Computed values

Formula & System & Method & Remark & Energy (enthalpy) relative to AbC AcB stacking [meV per unit cell] & Interlayer spacing between the facing atomic planes [Å] \\
\hline
anti-aligned ZrSe$_2$ bilayer with a lateral offset midway between those of AbC AcB and AbC BaC stacking & under a normal load of 8 GPa, stacking sequence read from the bottom, uppercase = anion & DFT (LDA) & not checked against measurements & 55.51 & 2.538 \\
an antiparallel bilayer of HfS2 midway between AbC AcB and AbC BaC stacking & under a vertical pressure of 2 GPa, sites lettered from the bottom, anions in capitals & r2SCAN+rVV10 & not checked against measurements & 22.85 & 2.938 \\